crystal & symmetry & system & method & result \\
\hline
tetragonal CaPd$_{2}$Ga$_{2}$ & I4/mmm & - & r²SCAN & volume 19 Å³/atom \\
triclinic Fe$_{4}$Ni$_{7}$Rh & P$\bar{1}$ & - & r²SCAN & log moment slope with log volume 0.62; hydrostatic bulk modulus 199 GPa \\
monoclinic Ti$_{5}$TaO$_{12}$ & C2/m & - & GW (G₀W₀@HSE06) & computed band gap 1.0 eV \\
Cs3BiO3 & P213 & - & r2SCAN+rVV10 & bulk modulus 21 GPa \\
tetragonal La$_{4}$Zn$_{3}$Bi$_{8}$ & I$\bar{4}$2m & - & r2SCAN+rVV10 & field gradient Vzz (La) -1.71 ×10²¹ V/m²; field gradient's asymmetry (La) 0.79; quadrupole coupling size (La) 8.54 MHz; highest NQR line (La) 1.71 MHz \\
monoclinic Pr$_{2}$Cu$_{2}$Cd & C2/m & - & r²SCAN & mean Bader basin volume (Pr) 23.0 Å³; mean Bader basin volume (Cu) 19.9 Å³; mean Bader basin volume (Cd) 31.4 Å³ \\
monoclinic YScMn$_{2}$Si$_{2}$C & Cm & - & r²SCAN & nearest neighbours (Mn–C) 1.85 Å; nearest neighbours (Mn–Si) 2.36 Å; nearest neighbours (Sc–C) 2.42 Å; nearest neighbours (Y–C) 2.55 Å \\
Ba2AuSn & P4/mmm & 119Sn Mössbauer spectrum & r²SCAN & isomer shift against CaSnO3 or SnO2 (Sn) 2.28 mm/s; quadrupole splitting (Sn) 1.87 mm/s; field gradient Vzz (Sn) -22.6 ×10²¹ V/m²; field gradient's asymmetry (Sn) 0.00 \\
orthorhombic Ca$_{2}$Ag$_{3}$Sn$_{4}$ & Fmmm & - & r²SCAN & interband ε2 (0.5 eV) 119; interband ε2 (0.75 eV) 67; interband ε2 (1 eV) 48; interband ε2 (1.25 eV) 38; interband ε2 (1.5 eV) 33; interband ε2 (2 eV) 19 \\
Ba2NiAs2 & C2/m & - & r2SCAN+rVV10 & electrons per atom (filled shells, Ba 5p) 6.0; band centre from the Fermi level (filled shells, Ba 5p) -13.42 eV; electrons per atom (filled shells, Ni 3d) 9.0; band centre from the Fermi level (filled shells, Ni 3d) -1.40 eV; electrons per atom (filled shells, As 4s) 1.8; band centre from the Fermi level (filled shells, As 4s) -10.17 eV \\
orthorhombic SrLaRu$_{2}$O$_{6}$ & Pmn2$_{1}$ & - & r²SCAN & computed band gap 0.0 eV \\
monoclinic KLiSnSe$_{2}$ & C2/m & - & r2SCAN+rVV10 & mean Bader charge (K) 0.82 e; mean Bader charge (Li) 0.87 e; mean Bader charge (Sn) 0.72 e; mean Bader charge (Se) -1.20 e \\
tetragonal Mg$_{2}$Ni$_{5}$B$_{2}$As & P4/mbm & - & r²SCAN & reflectance (450 nm) 49 %; reflectance (550 nm) 53 %; reflectance (633 nm) 53 %; reflectance (650 nm) 52 % \\
tetragonal Ti$_{2}$RuZn & P4/mmm & - & r²SCAN & plasma frequency 3.33 eV; rms Fermi velocity 4.43 ×10⁵ m/s; resistivity times mean free path 21.7 ×10⁻¹⁶ Ω m²; lowest plasma frequency 3.07 eV; highest plasma frequency 3.81 eV; resistivity times mean free path along best axis 19.2 ×10⁻¹⁶ Ω m² \\
Ba2AgZn4Ga3 & P-4m2 & - & r²SCAN & elastic constant (C11) 98.2 GPa; elastic constant (C12) 18.0 GPa; elastic constant (C13) 41.6 GPa; elastic constant (C33) 75.2 GPa; elastic constant (C44) 33.2 GPa; elastic constant (C66) 18.4 GPa \\
monoclinic YZn$_{11}$Al & C2/m & - & r²SCAN & formation energy -0.2 eV/atom \\
hexagonal TbCuGe & P6$_{3}$mc & - & r²SCAN & interband ε2 (0.5 eV) 9.8; interband ε2 (0.75 eV) 7.1; interband ε2 (1 eV) 15; interband ε2 (1.25 eV) 56; interband ε2 (1.5 eV) 28; interband ε2 (2 eV) 19 \\
monoclinic C$_{8}$H$_{12}$CdN$_{6}$O$_{4}$S$_{2}$ & P2$_{1}$/c & - & r2SCAN+rVV10 & volume 12 Å³/atom \\
Ag3Au & Pmmm & - & r²SCAN & permittivity at 633 nm (ε1) -17; permittivity at 633 nm (ε2) 2.2 \\
RbLiPbSe2 & C2/m & - & r2SCAN+rVV10 & electron mass within layers 0.30 m_e; electron density of states mass 0.40 m_e; effective density of conduction states at 300 K 6.4e+18 per cm³; distance to the next conduction band 0.96 eV; hole mass 2.0 m_e; hole mass within layers 2.3 m_e \\
rhombohedral ordered SnSe$_{0.5}$S$_{0.5}$ & R$\bar{3}$m & - & r2SCAN+rVV10 & band centre from the Fermi level (filled shells, S 3p) -3.97 eV \\
Cs2YbCl4 & I4/mmm & - & r2SCAN+rVV10 shifted to the HSE06 gap & refractive index at long wavelengths 1.64; electronic permittivity 2.71; refractive index at 589 nm 1.68; birefringence at long wavelengths 0.017; birefringence at 589 nm 0.026; Abbe number 21 \\
PdAg5 & Immm & - & r²SCAN & colour CIELAB (L*) 84; colour CIELAB (a*) 1; colour CIELAB (b*) 6; colour CIELAB (C*) 7 \\
cubic Mn$_{2}$RhSn & - & - & r²SCAN & states at Fermi level with spin-orbit coupling 0.39 per eV per atom \\